At the r2SCAN meta-GGA level, Ni2AuSn4 (R-3m) (remark: not checked against measurements) shows a total EPC strength λ of 0.280, a λ_tr along the a axis of 0.289, a λ_tr along the c axis of 0.296 and an ω_log of 12.2 meV. According to r2SCAN + spin-orbit coupling, LiRh3 (Imm2) (remark: not checked against measurements) has a total EPC strength λ of 0.413, a λ_tr along the a axis of 0.475, a b-axis transport EPC constant of 0.429, a λ_tr along the c axis of 0.441 and an ω_log of 19.2 meV. According to r2SCAN meta-GGA, LuAlSi (Cmcm) (remark: not checked against measurements) has a total EPC strength λ of 0.271, a λ_tr along the a axis of 0.281, a b-axis transport EPC constant of 0.273, a λ_tr along the c axis of 0.257 and an ω_log of 21.1 meV.